DFT results

Within HSE06 on r²SCAN geometries, the coherent twin boundary on (111) in ZnS (space group F-43m) (a rotation twin, under 2% tensile biaxial strain in the plane, repeated every 34 Å) (remark: not checked against measurements) is found to have a computed bandgap of the fault-free crystal of 3.122 eV.